Computed values

Within PBEsol on r2SCAN geometries, V on Ru's site at the top of the slip by 1/3[1-100] on (0001) in Ru (space group P63/mmc) (remark: not checked against measurements; the reference site may not be converged) is found to have a segregation energy at the site closest to the fault plane (negative = bound) of -0.117 eV. One O atom replacing one C atom at the (4,2)-type single Shockley SF on (0001) in SiC (space group P6<sub>3</sub>mc, no. 186) (6H stacking, Zhdanov indices ordered towards the Si face, total charge 0 e) was studied in HSE06 on r2SCAN geometries (remark: not checked against measurements; a lower structure may be missing), where its segregation energy at the site closest to the fault plane (negative = bound) equals 0.062 eV and its minimum segregation energy among sites near the fault, negative if attractive equals -0.139 eV. Si replacing Cu at the coherent twin interface with (111) twin plane in Cu (space group Fm-3m, no. 225) was studied in PBEsol on r2SCAN geometries (remark: not checked against measurements), where its segregation energy at the site closest to the fault plane (negative = bound) equals -0.068 eV.